First-principles data

Formula, Space group, Method, E_f [eV per atom]
ZrSc2Fe3Pt6, C2/m, HSE06, -1.00
Zr₄GaSnN₂, "P6̄m2, #187", r2SCAN, -1.25
MgZn₃Y₂Si₄, "Fmmm, #69", LDA, -0.36
YZrNi4Ga2, P-6m2, r2SCAN, -0.57